First-principles data

bare Mo(110), reaction ZnEt2 → ZnEt* + Et* (ZnEt2 = diethylzinc) at a full inhibitor layer of (dimethylamino)trimethylsilane (bound by SiMe3(NMe2) → SiC5H14N* + ½ H2; 2.0 per nm²), 1.54 nm² cell
functional: optB88-vdW//r2SCAN+rVV10
remark: not checked against measurements; the inhibitors move aside, over an unknown barrier
reaction energy before product desorption, relative to the separated reactants: -1.66 eV

reaction Ni(CH2CHCH2)(Cp)* + H* → Ni(Cp)* + CH3CHCH2* on Ni(111)
functional: rev-vdW-DF2
remark: this method puts whole depositions too far uphill
energy change of the surface reaction, each species adsorbed on its own: -1.27 eV

methylated amorphous SiO2 as a model for SiOCH, with 2.8 Si–CH3 nm⁻² and 1.4 OH nm⁻², reaction OH* + BuSH → SBu* + H2O (BuSH = butanethiol), lateral cell area: 1.45 nm²
functional: optB88-vdW//r2SCAN+rVV10
remark: not checked against measurements; one patch of a glass that a learned potential made; the slab may have a lower form
reaction energy before product desorption, relative to the separated reactants: -0.17 eV
net reaction energy with reactants and products at infinite separation: 0.14 eV
energy of desorption of the volatile product: 0.31 eV

clean Co(0001), reaction Ru(EtCp)2 → C14H17Ru* + H* (by C-H scission; Ru(EtCp)2 = bis(ethylcyclopentadienyl)ruthenium) at a full inhibitor layer of (dimethylamino)trimethylsilane (bound by SiMe3(NMe2) → SiC5H14N* + ½ H2; 2.0 per nm²), less one molecule per cell,, lateral cell area: 1.47 nm²
functional: rev-vdW-DF2//r2SCAN+rVV10
remark: not checked against measurements
reaction energy before product desorption, relative to the separated reactants: -0.98 eV

amorphous Al2O3 with 7.2 OH/nm², reaction FC6H4NH2 → C6H5FN* + H* (by N-H scission), lateral cell area: 1.11 nm²
functional: HSE06-D3(BJ)//r2SCAN+rVV10
remark: not checked against measurements; one patch of a glass that a learned potential made; the slab has a lower form
reaction energy before product desorption, relative to the separated reactants: -0.46 eV

amorphous HfO2 with 6.7 OH/nm², reaction O-H* + BuCCH → O-(BuCCH·H)* (BuCCH = 1-hexyne), lateral cell area: 1.19 nm²
functional: ωB97M-V//r2SCAN+rVV10
remark: not checked against measurements; one patch of a glass that a learned potential made
adsorbed-product state energy with respect to the isolated reactants (with annealing of the surface): -2.03 eV

bimolecular surface reaction of Al(CH3)3Cl and Rh(CO)2 adsorbates to Al(CH3)2Cl and Rh(CH3)(CO)2 adsorbates on the (111) face of rhodium
functional: rev-vdW-DF2
remark: this method puts whole depositions too far uphill; a pose with a barely broken bond is lower
energy change of the surface reaction, each species adsorbed on its own: -1.16 eV

the reaction CCC(CH2)CO* → CH2CCC* + CO* on Ru(10-15)
functional: r2SCAN+rVV10//rev-vdW-DF2
remark: not checked against measurements
energy change of the surface reaction, each species adsorbed on its own: -0.46 eV

dissociation of cyclo[CCHCHCHCH]* into cyclo[CCCHCHCH]* and H* on the Ni-terminated (100) slab of δ-Ni2Si (b < a < c)
functional: RPBE//rev-vdW-DF2
remark: not checked against measurements
energy change of the surface reaction, each species adsorbed on its own: 0.29 eV

reaction between adsorbed Al(CH3CH(CH2)CH3)3Cl and adsorbed RhCl2 that produces adsorbed Al(CH3CH(CH2)CH3)2Cl and adsorbed Rh(CH3CH(CH2)CH3)Cl2 on RhAl(110) terminated by aluminum and rhodium
functional: RPBE//rev-vdW-DF2
remark: this method puts whole depositions too far uphill; an adsorbate has partly split
energy change of the surface reaction, each species adsorbed on its own: -0.60 eV

amorphous Ta2O5 with 4.7 OH/nm², reaction HfCp2Cl2 → Hf(C5H5)2Cl* + Cl* (HfCp2Cl2 = dichlorobis(cyclopentadienyl)hafnium), lateral cell area: 1.27 nm²
functional: optB88-vdW//r2SCAN+rVV10
remark: not checked against measurements; one patch of a glass that a learned potential made; the slab has a lower form
reaction energy before product desorption, relative to the separated reactants: -1.53 eV

CH3OH_ads → CH3_ads + OH_ads on ScSi(010) (Sc/Si-term., c < a < b)
functional: RPBE//rev-vdW-DF2
remark: not checked against measurements; the program warned about an electronic state
energy change of the surface reaction, each species adsorbed on its own: -1.81 eV

the reaction Co(CO)3* → Co(CO)2* + CO* on Si-terminated CoSi2(111) precovered with 16.1 Si per nm², 1.12 nm² cell
functional: r2SCAN+rVV10//rev-vdW-DF2
remark: this method puts whole depositions too far uphill
energy change of the surface reaction, each species adsorbed on its own: -0.13 eV

the reaction Al(Me-amd)(CH3)2* → Al(Me-amd)(CH3)* + CH3* on Al/Co-terminated CoAl(110), Me-amd: N,N'-dimethylacetamidinate
functional: r2SCAN+rVV10//rev-vdW-DF2
remark: this method puts whole depositions too far uphill; a bond is so stretched that an adsorbate may be little more than its pieces; the slab's lower magnetic state isn't used
energy change of the surface reaction, each species adsorbed on its own: -0.36 eV

reaction Ir(MeCp)* + H* → Ir* + MeCpH* on Ir(211), MeCpH: 1-methylcyclopentadiene
functional: rev-vdW-DF2
remark: this method puts whole depositions too far uphill
energy change of the surface reaction, each species adsorbed on its own: 0.28 eV

the reaction Si2H6* → SiH3SiH2* + H* on Ni/Si-terminated NiSi(111)
functional: RPBE//rev-vdW-DF2
remark: not checked against measurements
energy change of the surface reaction, each species adsorbed on its own: -1.41 eV